Computed values

crystal; space group; case; functional; remark; result; expt.
SnVGe₂; Pmm2; -; MACE-MPA-0 (machine-learned potential); -; minimum optical phonon frequency ω_min at the Γ point (imaginary modes negative) -102.3 cm-1; -
LuRu2Si2; I4/mmm; -; GGA-PBE; -; calculated Eg 0.00 eV; -
ordered PbSe₀.₁₂₅Te₀.₈₇₅; C2/m; uniaxially strained by -1.6% along [010]; GGA-PBE; -; "maximum first-shell bond length around lead 3.306 angstrom; mean ε_trans 0.503 %"; -
ZrSnSe₄; Imma; -; GGA-PBEsol; -; formation energy -0.75 eV/atom; -
ordered Ga₀.₅Al₀.₅N; P3m1; P3m1 ordering, 25% unlike pairs; HSE06@PBE; -; calculated Eg 3.72 eV; -
ZnSnPSb; Pmm2; -; GGA-PBEsol; -; calculated Eg 0.00 eV; -
3R-gallium(II) selenide; -; -; PBE+D3(BJ); -; "lattice parameter along the a axis 3.773 angstrom; c lattice constant 23.80 angstrom; mass per unit volume 5.051 g/cm3; average nearest-neighbour interatomic distance 2.459 angstrom; minimum nearest-neighbour distance for Ga 2.443 angstrom"; "a = 3.755, c = 23.91 Å (γ (3R)); GaSe (hexagonal (lamellar)): density = 5.01 g/cm³"
InGaB₂N₄; P-42m; -; GGA-PBE; -; cell volume per atom 9.4 Å^3/atom; -
WO₂S; P4/mmm; -; PW91; doubtful: it includes the strain energy of another functional's geometry; formation energy -1.47 eV/atom; -
MnZn₃; Pm-3m; lattice parameters set to MnNi₃ values; WC; -; "near-Fermi-level density of states (DOS, window half-width ≈ 0.2 eV) 0.336 states/eV per atom; average vF 4.405 10⁵ m/s; spin polarisation of the electronic states near the Fermi level 2.24 %; largest atomic spin magnetic moment 1.480 μ_B"; unstrained MnZn3 (α): ordered moment = 2.5 μB (for Mn, neutron diffraction)
WSi3C4; P3m1; -; GFN1-xTB (tight binding); -; cell volume per atom 11.9 Å^3/atom; -
BaPbHf₂O₆; Amm2; -; MACE-MPA-0 (machine-learned potential); -; cell volume per atom 14.8 Å^3/atom; -